First-principles data

formula & system & theory & Si–F distance of the newly created bond at the product geometry [Å] & O–H distance of the newly created bond at the product geometry [Å] \\
\hline
adsorbate-free α-quartz SiO$_2$(0001) terminated by siloxane bridges & etch step (*O)2SiF2 + HF(g) + NH3(g) → (*O)SiF3 + *OH + NH3(g) (HF breaking the Si-O back bond, with NH3 as the proton's relay; once the site has reacted with 2 HF), 1.44 nm² cell & r2SCAN+rVV10 & 1.56 & 0.97 \\